DFT results

Compound	Symmetry	System	Theory	Result
YbPb	P4/mmm	(110) slab, 7.5 Å film	DFT (PBEsol)	vacuum work function 3.6 eV
Ti<sub>4</sub>TaGe<sub>3</sub>	I4/mcm	-	r2SCAN+SOC	density of states N(E) averaged over approximately E<sub>F</sub> ± 0.4 eV 0.750 states/eV per atom